Simulation summary

According to PBE, rhombohedral HfO6SnZn2 [#146] (uniaxially strained by -1.5% along [0001]) has a strain energy per atom of 1.603 meV per atom, an applied uniaxial stress (σ > 0 for tension) of -2.676 GPa and a hole eff. mass (directional harmonic avg.) of 4.746 m_e. At the PET-OMAD-S (machine-learned potential) level, orthorhombic CdO6Zn5 [#25] ((001) in-plane biaxial strain of +1.6%) shows a strain energy per atom of 1.582 meV per atom and an average of the two in-plane principal stresses (tension taken as positive) of 1.283 GPa. At the r2SCAN level, WN2 [P-6m2] (+1% uniaxial strain along [1-100]) shows a strain energy per atom of 1.569 meV per atom and an applied uniaxial stress (σ > 0 for tension) of 5.254 GPa. According to MACE-MPA-0 (machine-learned potential), orthorhombic Bi2FeNi [#65] (uniaxially strained by -1.2% along [100]) has a strain energy per atom of 0.647 meV per atom and an applied uniaxial stress (σ > 0 for tension) of -0.859 GPa. According to PET-OMat-S (machine-learned potential), PbCdSnTe3 [Cm] (+1.5% uniaxial strain along [100]) has a strain energy per atom of 0.361 meV per atom and an applied uniaxial stress (σ > 0 for tension) of 0.242 GPa. According to SevenNet-0 (machine-learned potential), tetragonal Co6FeMn [#123] ((110) in-plane biaxial strain of -1.6%) has a strain energy per atom of 4.569 meV per atom and an average of the two in-plane principal stresses (tension taken as positive) of -4.141 GPa. According to PBE, O2Ti(B) [#12] (+3.6% [001] uniaxial strain, lateral dimensions fixed) has a strain energy per atom of 10.56 meV per atom and an applied uniaxial stress (σ > 0 for tension) of 7.366 GPa. At the rev-vdW-DF2 level, trigonal Bi2GeSb2Te7 [#156] ((0001) in-plane biaxial strain of +1.5%) shows a strain energy per atom of 2.875 meV per atom and an average of the two in-plane principal stresses (tension taken as positive) of 0.950 GPa. At the MACE-MPA-0 (machine-learned potential) level, stibiocolumbite (NbO4Sb) ((001) in-plane biaxial strain of +1%) (remark: doubtful) shows a strain energy per atom of 1.205 meV per atom and an average of the two in-plane principal stresses (tension taken as positive) of 1.425 GPa. At the r2SCAN level, a 2D slab of ordered W0.5Mo0.5S2 (uniaxial ΔL/L_0 = -1.5% along the in-plane direction orthogonal to a shortest lattice vector) shows a strain energy per atom of 2.953 meV per atom and a uniaxial membrane stress (negative in compression) of -2.180 N/m. At the r2SCAN+D3(BJ) level, trigonal ordered PtS0.75Se1.25 [#156] ((0001) in-plane biaxial strain of -2.4%) shows a strain energy per atom of 13.73 meV per atom and an average of the two in-plane principal stresses (tension taken as positive) of -4.532 GPa. At the PET-OMAD-S (machine-learned potential) level, SiGeO4 [Cmmm] (+3% uniaxial strain along [001], other dimensions held) shows a strain energy per atom of 13.57 meV per atom and an applied uniaxial stress (σ > 0 for tension) of 16.25 GPa.